| Compound | System | Theory | Remark | Result |
|---|---|---|---|---|
| (101)-oriented alpha-cristobalite SiO2 with a silanol number of 4.9 OH/nm2 (all single silanols) | reaction O-NbF4* + H2O → O-NbF3(OH)* + HF (co-reactant's ligand exchange; following O-H* + NbF5 → O-NbF4* + HF; the grafted Nb is bonded to one O and one OH of the surface), cell area 1.63 nm² | transition-state theory on HSE06-D3(BJ)//r2SCAN+rVV10 with a CCSD(T) cluster correction | r2SCAN+rVV10 missed its lab check on barriers; the products lie above the transition state | log10 of the rate of crossing the barrier in s⁻¹ (from the gas at 1 Torr, per free site, 200 °C) 1.0; log10 of the rate of crossing the barrier in s⁻¹ (from the gas at 1 Torr, per free site, 300 °C) 1.1; log10 of the rate of crossing the barrier in s⁻¹ (from the gas at 1 Torr, per free site, 400 °C) 1.2; log10 of the rate constant of crossing the barrier in s⁻¹ (from the adsorbed state, 100 °C) 0.8; log10 of the rate constant of crossing the barrier in s⁻¹ (from the adsorbed state, 200 °C) 3.2; log10 of the rate constant of crossing the barrier in s⁻¹ (from the adsorbed state, 300 °C) 4.7 |
| clean Ge(111)-2×2 with adatoms | reaction GeH3Cl(g) → GeH3* + Cl* (dissociative adsorption; GeH3 goes to the Ge rest atom and Cl to the Ge adatom) at an adatom and the nearest rest atom (bare Ge and bare Ge), 1.66 nm² cell | transition-state theory on rev-vdW-DF2//r2SCAN+rVV10 | r2SCAN+rVV10 missed its lab check on barriers | log10 of the rate of crossing the barrier in s⁻¹ (from the gas at 1 Torr, per free site, 300 °C) 2.0; log10 of the rate of crossing the barrier in s⁻¹ (from the gas at 1 Torr, per free site, 400 °C) 2.0; log10 of the rate of crossing the barrier in s⁻¹ (from the gas at 1 Torr, per free site, 500 °C) 2.0; log10 of the rate constant of crossing the barrier in s⁻¹ (from the adsorbed state, 300 °C) 9.4; log10 of the rate constant of crossing the barrier in s⁻¹ (from the adsorbed state, 400 °C) 9.7; log10 of the rate constant of crossing the barrier in s⁻¹ (from the adsorbed state, 500 °C) 9.9 |